Calculated properties

According to HSE06 (relaxed in HSE06), H interstitial in amorphous In-Si-Zn-O (In:Si:Zn = 3:1:2) (remark: a learned potential made the glass; probably too shallow; leaves out levels buried in the valence band) has a standard deviation over sites of the occupied Kohn-Sham level of H, charge -1 of 0.31 eV.
According to r²SCAN, H_i defect in amorphous In-Sn oxide, cation ratio In:Sn = 9:1 (remark: a learned potential made the glass; probably too shallow; leaves out levels buried in the valence band) has a standard deviation over sites of the occupied Kohn-Sham level of H, charge -1 of 0.19 eV.
According to DD-PBE0, H interstitial defect in amorphous SnO$_2$ (remark: a learned potential made the glass; leaves out levels buried in the valence band) has a standard deviation over sites of the occupied Kohn-Sham level of H, charge -1 of 0.34 eV.